Relaxed structures from a DFT study of an O vacancy near the interface of SiO2 on Si(001)

They can include metastable forms and reference structures, such as a clean host or a free molecule. Learned potentials proposed many of the starting structures, and made any amorphous part.

A reaction's end (H7O85Si166, charge +1), relaxed in r2SCAN:
258
Lattice="12.1738 0 0 0 12.1738 0 -0.3008 0.1299 29.8115" pbc="T T T"
O 5.977 6.07 0.086
Si 9.36 11.249 0.123
O 3.811 1.404 0.188
Si 2.468 8.954 0.416
Si 2.266 0.935 0.546
O 10.424 10.091 0.479
Si 4.493 5.554 0.641
Si 11.737 7.683 0.632
Si 7.116 10.568 0.633
Si 5.293 1.927 0.69
Si 11.914 3.911 0.738
Si 7.464 6.618 0.668
Si 9.566 3.288 0.894
O 9.883 0.314 1.005
Si 2.325 10.989 1.681
Si 3.523 7.34 1.827
Si 6.115 0.086 1.92
Si 7.208 8.588 1.931
Si 10.915 9.433 1.926
Si 1.121 2.438 1.957
Si 8.418 4.969 2.033
Si 12.107 5.873 1.983
Si 4.827 3.737 2.069
Si 9.665 1.398 2.219
Si 4.178 11.566 3.147
Si 5.332 8.008 3.243
Si 0.518 10.421 3.166
Si 2.926 3.143 3.319
Si 1.769 6.642 3.262
Si 9.046 9.092 3.331
Si 7.808 0.692 3.432
Si 6.649 4.286 3.41
Si 10.252 5.557 3.387
Si 11.583 1.784 3.453
Si 1.129 8.552 4.544
Si 3.55 1.222 4.566
Si 5.997 6.178 4.645
Si 4.755 9.805 4.628
Si 10.879 3.681 4.696
Si 2.368 4.919 4.727
Si 8.445 10.962 4.667
Si -0.045 12.111 4.726
Si 7.209 2.483 4.79
Si 9.655 7.344 4.763
Si 1.784 0.611 6.02
Si 5.337 1.834 6.024
Si 4.206 5.529 6.043
Si 11.525 7.972 6.021
Si 2.934 9.157 5.973
Si 6.599 10.368 6.011
Si 10.263 11.557 6.049
Si 9.068 3.073 6.083
Si 0.524 4.307 6.051
Si 7.804 6.734 6.063
Si 9.672 1.228 7.402
Si 1.145 2.455 7.372
Si 4.78 3.676 7.386
Si 8.431 4.903 7.419
Si -0.071 6.137 7.395
Si 3.569 7.354 7.38
Si 7.206 8.559 7.412
Si 10.881 9.756 7.421
Si 2.362 10.966 7.382
Si 5.991 12.192 7.381
Si 7.826 0.635 8.739
Si 11.498 1.855 8.748
Si 2.96 3.077 8.743
Si 4.177 11.569 8.749
Si 6.602 4.27 8.764
Si 10.273 5.523 8.755
Si 1.755 6.727 8.751
Si 5.388 7.937 8.77
Si 9.043 9.143 8.775
Si 0.535 10.395 8.758
Si -0.072 0.05 10.123
Si 3.566 1.241 10.092
Si 7.234 2.454 10.119
Si 10.9 3.691 10.11
Si 2.374 4.898 10.114
Si 5.985 6.092 10.136
Si 9.639 7.307 10.142
Si 1.128 8.552 10.096
Si 4.785 9.761 10.123
Si 8.435 10.992 10.108
Si 1.754 0.653 11.485
Si 5.392 1.839 11.451
Si 9.065 3.098 11.469
Si 0.572 4.274 11.476
Si 4.168 5.493 11.526
Si 7.812 6.679 11.511
Si 11.484 7.934 11.462
Si 2.95 9.135 11.455
Si 6.608 10.389 11.47
Si 10.261 11.617 11.461
Si 9.68 1.288 12.823
Si -0.022 6.109 12.806
Si 7.189 8.544 12.802
Si 10.837 9.766 12.788
Si 2.333 10.957 12.786
Si 5.986 12.213 12.835
Si 1.196 2.475 12.89
Si 4.802 3.632 12.852
Si 8.445 4.863 12.915
Si 3.536 7.345 12.867
Si 8.992 9.19 14.137
Si 0.504 10.326 14.118
Si 7.824 0.73 14.156
Si 11.508 1.882 14.201
Si 10.361 5.523 14.166
Si 5.376 7.976 14.186
Si 4.136 11.547 14.157
Si 3.052 3.002 14.3
Si 6.576 4.221 14.275
Si 1.739 6.697 14.264
Si 8.367 11.061 15.45
Si 5.987 6.154 15.502
Si 9.731 7.392 15.452
Si -0.1 12.154 15.455
Si 10.939 3.712 15.581
Si 2.509 4.886 15.612
Si 1.061 8.544 15.585
Si 4.775 9.778 15.579
Si 3.576 1.093 15.66
Si 7.136 2.375 15.729
Si 7.961 6.559 16.665
Si 10.272 11.43 16.744
Si 8.911 3.52 16.8
Si 6.45 10.914 16.805
Si 1.762 0.1 16.869
Si 0.673 4.309 16.913
Si 11.259 8.46 16.908
Si 2.836 9.352 16.858
Si 5.532 1.043 17.019
Si 4.316 5.563 17.028
O 8.312 5.021 17.127
O 10.728 9.949 17.284
O 2.317 10.815 17.376
O 0.383 5.761 17.603
H 4.803 4.343 17.743
H 10.022 0.134 17.919
O 7.872 7.577 17.944
O 1 3.335 18.191
O 3.094 8.42 18.205
O 6.923 10.133 18.193
O 1.253 0.748 18.287
O 9.337 3.031 18.315
O 11.37 7.842 18.427
Si 4.177 7.291 18.666
Si 11.686 6.323 18.831
Si 7.065 8.65 18.832
O 10.325 5.479 18.967
O 5.571 8.056 19.002
Si 1.551 2.112 19.083
Si 4.575 1.365 19.21
O 3.162 2.214 19.291
Si 9.618 4.123 19.474
O 4.298 12.041 19.822
O 5.593 2.149 20.212
O 8.245 4.511 20.202
O 0.37 6.241 20.195
O 3.772 6.692 20.155
O 7.871 8.786 20.23
O 0.731 2.083 20.5
O 10.631 3.465 20.523
H 2.102 11.01 20.599
O 7.955 1.331 21.036
O 6.139 5.746 20.971
H 2.452 7.727 21.118
Si 3.431 11.402 21.057
O 10.583 0.917 21.209
Si 11.464 2.281 21.2
O 8.856 11.051 21.23
Si 4.731 6.372 21.441
Si 6.545 1.969 21.499
Si 7.349 4.825 21.483
Si 8.136 9.64 21.574
Si 9.113 0.398 21.673
Si 0.485 6.897 21.652
O 4.184 10.119 21.696
O 1.817 7.774 21.846
O 11.355 7.782 21.967
O 6.808 3.442 22.132
O 3.304 0.36 22.22
O 5.052 7.726 22.245
O 3.969 5.257 22.338
O 6.712 9.854 22.295
O 5.837 1.045 22.635
O 8.211 5.588 22.626
O 9.095 8.87 22.619
Si 5.227 9.296 22.596
O 11.609 2.858 22.732
O 0.482 5.646 22.732
Si 4.317 1.126 23.209
O 3.887 2.684 23.182
Si 10.426 8.206 23.211
O 8.98 0.562 23.285
Si 3.863 4.229 23.575
Si 10.731 3.659 23.828
Si 9.206 5.477 23.89
O 10.015 6.867 24.057
O 2.392 4.485 24.242
Si 1.086 5.376 24.179
O 11.281 9.164 24.206
O 4.99 9.476 24.199
O 11.306 0.38 24.428
Si 9.81 0.966 24.595
O 4.243 0.461 24.69
O 9.963 2.586 24.749
O 5.002 4.531 24.682
O -0.12 4.299 24.853
O 1.692 12.042 24.972
O 1.134 6.691 25.055
O 4.802 7.085 25.119
O 8.407 5.127 25.245
Si 5.439 8.538 25.446
H 0.157 3.733 25.601
O 7.064 8.502 25.593
Si 0.209 12.236 25.581
Si 3.09 0.122 25.772
Si 11.165 9.427 25.813
O 9.103 0.443 25.917
Si 4.937 5.656 25.851
O 9.576 9.429 26.066
O 11.88 10.831 26.249
O 0.32 1.426 26.523
Si 1.123 7.435 26.509
O 2.284 8.548 26.495
O 11.877 8.205 26.628
Si 8.066 9.276 26.615
O 2.92 1.423 26.738
Si 7.756 5.088 26.731
O 3.645 5.309 26.741
O 6.284 5.755 26.718
O 3.301 11.028 26.74
O 7.453 10.766 26.794
O 4.832 9.002 26.878
O 7.464 3.568 27.171
Si 8.277 12.1 27.193
Si 3.342 9.504 27.271
Si 1.574 1.958 27.466
O 1.712 3.602 27.524
O 1.362 6.241 27.594
O 7.272 1.054 27.734
O 8.741 5.901 27.728
Si 2.471 5.048 27.811
O 8.175 8.486 28.015
Si 7.286 2.53 28.397
O 9.317 11.722 28.364
Si 8.742 7.165 28.789
O 3.027 9.387 28.849
O 1.263 1.249 28.878
H -0.156 4.276 29.138
O 5.89 2.62 29.226
H 6.042 10.485 29.191
O 8.568 2.807 29.333
O 3.159 5.148 29.263
O 10.277 7.431 29.307
O 0.676 8.459 29.8

A reaction's end (H7O85Si166, charge +1), relaxed in HSE06:
258
Lattice="12.1738 0 0 0 12.1738 0 -0.3008 0.1299 29.8115" pbc="T T T"
O 0.975 8.335 0.027
O 5.989 6.085 0.122
Si 9.367 11.261 0.146
O 3.817 1.387 0.244
Si 2.465 8.962 0.432
O 10.438 10.123 0.523
Si 2.268 0.929 0.577
Si 5.292 1.923 0.73
Si 4.5 5.572 0.656
Si 7.468 6.631 0.709
Si 11.734 7.692 0.66
Si 7.127 10.574 0.666
Si 11.913 3.916 0.775
Si 9.569 3.303 0.94
O 9.863 0.348 1.004
Si 2.329 10.988 1.712
Si 3.528 7.351 1.844
Si 6.119 0.084 1.955
Si 1.123 2.44 1.981
Si 12.107 5.881 2.008
Si 7.212 8.6 1.966
Si 10.921 9.442 1.956
Si 4.825 3.748 2.084
Si 8.421 4.982 2.07
Si 9.664 1.404 2.242
Si 0.528 10.419 3.194
Si 4.181 11.563 3.171
Si 2.928 3.149 3.336
Si 1.775 6.647 3.278
Si 5.332 8.016 3.264
Si 6.646 4.29 3.43
Si 10.258 5.565 3.413
Si 9.052 9.095 3.357
Si 7.812 0.691 3.458
Si 11.588 1.78 3.468
Si 3.554 1.226 4.577
Si 1.136 8.551 4.564
Si 10.884 3.68 4.706
Si 2.371 4.924 4.74
Si 5.997 6.184 4.659
Si 4.759 9.809 4.65
Si 8.45 10.964 4.689
Si -0.042 12.111 4.745
Si 7.211 2.487 4.804
Si 9.661 7.348 4.786
Si 1.789 0.614 6.03
Si 5.338 1.837 6.032
Si 11.533 7.975 6.037
Si 2.938 9.158 5.989
Si 6.603 10.37 6.026
Si 9.072 3.077 6.089
Si 0.527 4.308 6.058
Si 4.208 5.533 6.053
Si 7.806 6.738 6.074
Si 10.268 11.558 6.063
Si 9.675 1.232 7.406
Si 1.149 2.458 7.376
Si 4.783 3.678 7.389
Si 8.435 4.905 7.422
Si -0.066 6.136 7.4
Si 3.574 7.356 7.39
Si 7.21 8.561 7.42
Si 10.886 9.758 7.431
Si 2.365 10.97 7.389
Si 5.993 12.197 7.386
Si 7.829 0.638 8.738
Si 11.501 1.858 8.747
Si 2.964 3.079 8.743
Si 6.606 4.272 8.761
Si 10.277 5.523 8.753
Si 1.76 6.726 8.753
Si 5.394 7.939 8.774
Si 9.048 9.144 8.778
Si 0.538 10.397 8.763
Si 4.18 11.573 8.751
Si -0.07 0.055 10.118
Si 3.569 1.245 10.09
Si 7.238 2.458 10.113
Si 10.904 3.693 10.105
Si 2.38 4.898 10.112
Si 5.992 6.092 10.132
Si 9.642 7.304 10.137
Si 1.131 8.55 10.093
Si 4.791 9.767 10.118
Si 8.44 10.997 10.101
Si 5.398 1.843 11.442
Si 2.956 9.135 11.441
Si 1.754 0.659 11.476
Si 9.068 3.1 11.46
Si 0.575 4.274 11.466
Si 4.176 5.492 11.518
Si 7.819 6.676 11.504
Si 11.485 7.928 11.452
Si 6.615 10.396 11.46
Si 10.263 11.624 11.453
Si 9.683 1.294 12.814
Si 4.813 3.633 12.842
Si -0.023 6.104 12.794
Si 3.542 7.344 12.849
Si 7.192 8.546 12.78
Si 10.837 9.765 12.763
Si 2.337 10.959 12.761
Si 6 12.222 12.823
Si 1.196 2.48 12.881
Si 8.45 4.86 12.908
Si 8.992 9.196 14.108
Si 0.507 10.32 14.081
Si 4.145 11.549 14.121
Si 7.832 0.743 14.154
Si 11.507 1.891 14.192
Si 10.363 5.513 14.16
Si 1.743 6.695 14.237
Si 5.384 7.973 14.161
Si 3.057 3.005 14.277
Si 6.585 4.216 14.27
Si 9.726 7.396 15.415
Si 8.374 11.062 15.427
Si -0.096 12.147 15.409
Si 5.992 6.153 15.481
Si 1.062 8.542 15.549
Si 4.78 9.781 15.536
Si 3.589 1.092 15.618
Si 10.937 3.711 15.595
Si 2.513 4.889 15.583
Si 7.151 2.385 15.74
Si 7.963 6.572 16.638
Si 10.286 11.426 16.71
Si 1.775 0.091 16.8
Si 8.914 3.543 16.843
Si 2.842 9.353 16.809
Si 6.447 10.917 16.765
Si 0.687 4.315 16.896
Si 11.257 8.456 16.862
Si 5.534 1.033 16.989
Si 4.315 5.563 16.996
O 8.33 5.052 17.135
O 10.741 9.946 17.241
O 2.329 10.816 17.32
O 0.407 5.763 17.59
H 4.795 4.344 17.713
H 10.045 0.13 17.886
O 7.868 7.607 17.9
O 1.262 0.75 18.205
O 1.034 3.338 18.163
O 3.098 8.422 18.151
O 6.894 10.141 18.161
O 9.302 3.078 18.379
O 11.347 7.832 18.375
Si 4.166 7.291 18.628
Si 11.728 6.344 18.819
Si 7.046 8.66 18.792
Si 1.571 2.091 19.024
O 10.405 5.455 19.02
O 5.564 8.045 18.96
Si 4.584 1.329 19.189
O 3.176 2.181 19.254
Si 9.659 4.137 19.544
O 4.3 12.018 19.82
O 3.743 6.711 20.115
O 5.612 2.107 20.184
O 0.44 6.347 20.157
O 7.846 8.795 20.193
O 8.346 4.613 20.332
O 0.731 2.012 20.422
O 10.645 3.417 20.585
H 2.106 10.992 20.599
O 6.085 5.73 20.894
O 7.961 1.348 21.081
H 2.442 7.941 21.059
Si 3.434 11.389 21.06
O 10.58 0.871 21.213
Si 11.501 2.204 21.171
O 8.809 11.056 21.201
Si 4.685 6.365 21.399
Si 6.528 1.962 21.498
Si 7.279 4.849 21.484
Si 8.112 9.637 21.538
Si 0.549 6.984 21.623
Si 9.102 0.381 21.683
O 4.186 10.11 21.704
O 1.795 7.987 21.769
O 11.363 7.78 21.969
O 6.772 3.45 22.097
O 3.301 0.351 22.213
O 5.033 7.701 22.223
O 3.943 5.244 22.292
O 6.703 9.811 22.289
O 5.814 1.062 22.643
O 9.103 8.884 22.565
Si 5.216 9.265 22.595
O 11.78 2.72 22.708
O 0.642 5.73 22.654
O 7.965 5.664 22.731
Si 4.289 1.138 23.21
O 3.856 2.689 23.161
Si 10.427 8.241 23.178
O 8.989 0.5 23.299
H 10.023 4.545 23.304
Si 3.818 4.238 23.549
Si 11.058 3.457 23.911
Si 8.992 5.647 23.932
O 9.941 6.907 24.026
O 2.378 4.502 24.232
Si 1.044 5.373 24.164
O 11.257 9.163 24.209
O 4.993 9.438 24.195
O 11.29 0.355 24.487
Si 9.796 0.938 24.608
O 4.988 4.543 24.628
O 4.205 0.475 24.689
O 9.983 2.572 24.67
O -0.164 4.408 24.751
O 1.149 6.707 25.026
O 1.666 12.021 24.995
O 4.787 7.073 25.158
O 8.488 5.068 25.305
Si 5.421 8.527 25.467
O 7.048 8.496 25.625
Si 0.197 12.203 25.638
Si 3.064 0.126 25.782
Si 4.928 5.62 25.835
Si 11.157 9.39 25.826
O 9.061 0.498 25.939
O 9.567 9.388 26.074
O 11.863 10.788 26.273
Si 1.131 7.408 26.486
O 2.263 8.554 26.512
O 0.3 1.355 26.601
O 11.872 8.162 26.615
Si 8.061 9.269 26.637
O 2.893 1.419 26.746
O 6.305 5.715 26.66
O 3.293 11.03 26.743
Si 7.762 5.058 26.784
O 3.68 5.229 26.757
O 7.47 10.767 26.803
O 4.81 9.011 26.885
O 7.472 3.545 27.212
Si 8.277 12.103 27.222
Si 3.318 9.509 27.28
Si 1.556 1.95 27.499
O 1.745 3.571 27.635
O 1.4 6.222 27.569
O 7.278 1.042 27.797
Si 2.488 5.022 27.823
O 8.718 5.903 27.767
O 8.168 8.484 28.036
O 9.322 11.709 28.38
Si 7.289 2.519 28.452
Si 8.738 7.174 28.824
O 1.277 1.224 28.913
O 3.011 9.402 28.86
H -0.171 4.276 29.172
H 6.051 10.487 29.228
O 5.893 2.609 29.268
O 3.18 5.195 29.27
O 10.268 7.442 29.338
O 8.561 2.833 29.38

A reaction's end (H7O85Si166, charge +1), relaxed in HSE06:
258
Lattice="12.1738 0 0 0 12.1738 0 -0.3008 0.1299 29.8115" pbc="T T T"
O 0.98 8.334 0.026
O 5.998 6.084 0.114
Si 9.377 11.265 0.144
O 3.83 1.391 0.242
Si 2.471 8.961 0.428
O 10.45 10.127 0.516
Si 2.281 0.933 0.579
Si 5.304 1.93 0.727
Si 4.508 5.575 0.653
Si 7.479 6.627 0.696
Si 11.739 7.692 0.657
Si 7.136 10.576 0.661
Si 11.923 3.917 0.776
Si 9.58 3.305 0.947
O 9.871 0.352 1.002
Si 2.338 10.989 1.708
Si 3.535 7.353 1.842
Si 6.129 0.088 1.95
Si 1.132 2.441 1.983
Si 12.113 5.883 2.008
Si 7.222 8.597 1.956
Si 10.928 9.444 1.951
Si 4.833 3.753 2.083
Si 8.427 4.984 2.069
Si 9.673 1.403 2.246
Si 0.534 10.421 3.191
Si 4.189 11.565 3.167
Si 2.936 3.152 3.336
Si 1.781 6.649 3.276
Si 5.34 8.017 3.259
Si 6.652 4.293 3.43
Si 10.263 5.566 3.413
Si 9.058 9.097 3.352
Si 7.819 0.692 3.458
Si 11.596 1.78 3.47
Si 3.559 1.227 4.575
Si 1.14 8.552 4.561
Si 4.765 9.809 4.646
Si 10.886 3.681 4.706
Si 2.375 4.925 4.739
Si 6.001 6.186 4.658
Si 8.454 10.963 4.688
Si -0.037 12.11 4.745
Si 7.215 2.488 4.804
Si 9.664 7.35 4.784
Si 1.793 0.615 6.029
Si 5.342 1.837 6.032
Si 11.535 7.977 6.035
Si 2.942 9.159 5.986
Si 6.606 10.37 6.025
Si 9.075 3.078 6.09
Si 0.529 4.309 6.057
Si 4.212 5.535 6.052
Si 7.809 6.74 6.073
Si 10.271 11.559 6.062
Si 9.676 1.232 7.406
Si 1.15 2.458 7.374
Si 4.784 3.679 7.388
Si 8.435 4.906 7.423
Si -0.067 6.138 7.4
Si 3.574 7.357 7.388
Si 7.21 8.561 7.421
Si 10.886 9.758 7.431
Si 2.367 10.97 7.387
Si 5.994 12.197 7.386
Si 7.829 0.638 8.739
Si 11.501 1.859 8.746
Si 2.963 3.08 8.742
Si 6.605 4.272 8.762
Si 10.276 5.525 8.755
Si 1.758 6.728 8.752
Si 5.393 7.939 8.774
Si 9.047 9.145 8.778
Si 0.539 10.399 8.761
Si 4.18 11.572 8.751
Si -0.072 0.055 10.118
Si 3.566 1.244 10.088
Si 7.235 2.457 10.114
Si 10.902 3.693 10.106
Si 2.376 4.899 10.11
Si 5.987 6.091 10.133
Si 9.64 7.306 10.139
Si 1.128 8.552 10.092
Si 4.786 9.764 10.119
Si 8.436 10.996 10.103
Si 5.392 1.842 11.443
Si 2.95 9.135 11.444
Si 1.753 0.658 11.475
Si 9.066 3.1 11.46
Si 0.573 4.275 11.467
Si 4.169 5.493 11.518
Si 7.814 6.677 11.504
Si 11.484 7.933 11.453
Si 6.609 10.394 11.461
Si 10.26 11.623 11.453
Si 9.677 1.292 12.812
Si 4.801 3.632 12.842
Si -0.024 6.108 12.793
Si 7.186 8.546 12.783
Si 10.834 9.768 12.769
Si 2.331 10.959 12.765
Si 5.987 12.219 12.824
Si 1.193 2.478 12.88
Si 8.444 4.86 12.905
Si 3.534 7.343 12.853
Si 7.821 0.74 14.147
Si 8.988 9.195 14.111
Si 0.503 10.325 14.092
Si 4.133 11.55 14.131
Si 11.503 1.885 14.187
Si 10.36 5.518 14.151
Si 1.737 6.694 14.246
Si 5.374 7.977 14.163
Si 3.048 3.003 14.285
Si 6.574 4.218 14.262
Si 9.726 7.396 15.416
Si 8.363 11.063 15.426
Si -0.104 12.149 15.425
Si 5.983 6.155 15.477
Si 4.768 9.782 15.546
Si 3.568 1.089 15.633
Si 10.931 3.71 15.574
Si 2.501 4.884 15.596
Si 1.06 8.544 15.557
Si 7.129 2.379 15.725
Si 7.956 6.57 16.631
Si 10.271 11.425 16.713
Si 1.755 0.092 16.837
Si 8.899 3.535 16.798
Si 2.835 9.352 16.828
Si 6.439 10.918 16.769
Si 0.667 4.303 16.902
Si 11.254 8.457 16.869
Si 5.516 1.034 16.995
Si 4.312 5.56 16.997
O 8.311 5.04 17.105
O 10.728 9.945 17.242
O 2.315 10.813 17.343
O 0.375 5.752 17.586
H 4.798 4.34 17.709
H 10.026 0.125 17.892
O 7.869 7.602 17.897
O 1.237 0.743 18.247
O 0.998 3.325 18.175
O 3.102 8.414 18.164
O 6.9 10.14 18.159
O 9.305 3.06 18.321
O 11.357 7.839 18.382
Si 4.177 7.285 18.634
Si 11.693 6.335 18.813
Si 7.054 8.658 18.792
O 10.339 5.482 18.976
O 5.572 8.047 18.959
Si 1.535 2.094 19.06
Si 4.552 1.333 19.194
O 3.145 2.186 19.27
Si 9.626 4.137 19.482
O 4.272 12.02 19.821
O 3.781 6.687 20.121
O 5.579 2.113 20.186
O 0.389 6.287 20.16
O 7.855 8.796 20.191
O 8.286 4.543 20.256
O 0.709 2.044 20.474
O 10.644 3.444 20.503
H 2.092 10.974 20.615
O 7.923 1.301 21.041
O 6.146 5.752 20.973
H 2.444 7.833 21.049
O 10.551 0.878 21.147
Si 3.418 11.384 21.067
Si 11.441 2.236 21.168
O 8.829 11.029 21.253
Si 4.717 6.356 21.416
Si 6.51 1.946 21.484
Si 7.332 4.815 21.501
Si 9.093 0.379 21.646
Si 0.527 6.93 21.622
Si 8.118 9.605 21.557
O 1.778 7.931 21.737
O 4.19 10.119 21.713
O 11.352 7.732 21.984
O 6.783 3.418 22.099
O 3.284 0.347 22.221
O 5.009 7.704 22.242
O 3.962 5.224 22.283
O 6.704 9.796 22.294
O 5.807 1.039 22.632
O 9.092 8.829 22.576
Si 5.212 9.264 22.603
O 11.526 2.74 22.728
O 8.138 5.537 22.711
O 0.637 5.673 22.654
Si 4.286 1.127 23.208
O 3.865 2.68 23.169
Si 10.41 8.174 23.201
O 9.003 0.584 23.271
Si 3.844 4.232 23.548
Si 10.9 3.764 23.795
Si 9.232 5.436 23.881
O 9.956 6.861 24.065
Si 1.06 5.342 24.173
O 11.24 9.146 24.198
O 4.992 9.443 24.204
O 2.423 4.519 24.251
O 11.309 0.419 24.483
Si 9.803 0.899 24.599
O 5.024 4.536 24.617
O 4.218 0.467 24.69
O -0.112 4.347 24.746
O 9.953 2.615 24.77
O 1.15 6.703 25.005
O 1.676 12.033 24.988
O 4.795 7.07 25.166
H 9.263 3.085 25.282
O 8.568 4.927 25.292
Si 5.427 8.526 25.469
O 7.051 8.503 25.626
Si 0.215 12.219 25.637
Si 3.075 0.127 25.782
Si 4.96 5.612 25.823
Si 11.162 9.384 25.808
O 9.044 0.515 25.927
O 9.575 9.402 26.083
O 11.853 10.801 26.232
Si 1.146 7.407 26.462
O 2.277 8.555 26.489
O 0.309 1.351 26.617
O 6.354 5.706 26.62
O 11.892 8.172 26.607
Si 8.068 9.266 26.634
O 2.905 1.418 26.746
Si 7.81 5.054 26.745
O 3.293 11.03 26.743
O 3.731 5.209 26.768
O 7.476 10.769 26.8
O 4.819 9.013 26.889
O 7.528 3.534 27.201
Si 8.275 12.099 27.23
Si 3.323 9.506 27.273
Si 1.572 1.955 27.501
O 1.432 6.223 27.543
O 1.765 3.574 27.632
O 8.75 5.914 27.732
O 7.285 1.05 27.792
Si 2.515 5.022 27.812
O 8.174 8.487 28.037
O 9.335 11.722 28.374
Si 7.303 2.526 28.455
Si 8.751 7.17 28.809
O 1.291 1.233 28.916
O 3.009 9.397 28.852
H -0.162 4.273 29.173
H 6.062 10.494 29.22
O 5.903 2.623 29.261
O 3.186 5.2 29.269
O 10.277 7.441 29.333
O 8.573 2.831 29.385
